Simulation summary

According to DFT (r2SCAN), C diffusion along the Σ7 (0001) twist grain boundary in hcp Ru (remark: this method missed its lab check) has a segregation energy from its most stable site in bulk Ru (negative if bound) of -1.35 eV. At the DFT (PBEsol) level, W diffusion along the coincidence interface of Ru(0001) with Si-terminated 3C-SiC(111) (commensurate 4:3 interface supercell, rotated 30°, SiC strained 1.4%/1.4%) (remark: the same calculation in r2SCAN missed its lab check; an idealized interface) shows a segregation energy from its most stable site in bulk Ru (negative if bound) of -0.38 eV. At the DFT (PBEsol) level, H diffusion along the coincidence interface of Ru(0001) with TiN(001) (commensurate 16:11 interface supercell, rotated 4.3°, TiN strained 3.1%/-0.2%) (remark: the same calculation in r2SCAN missed its lab check; an idealized interface) shows a segregation energy from its most stable site in bulk Ru (negative if bound) of -0.14 eV.